HSE06 + SOC predicts that mobile electrons in SrCa₂SbN (space group P4/mmm) has a thermopower at 900 K for a doping level of 1e+18 cm⁻³ of -516 uV/K, a thermopower at 900 K for a doping level of 1e+19 cm⁻³ of -354 uV/K and a thermopower at 900 K for a doping level of 1e+20 cm⁻³ of -173 uV/K.
r²SCAN+rVV10 gives HgAsP (space group R3m) a computed min. direct gap of 1.44 eV and a computed Eg^SOC of 0.54 eV.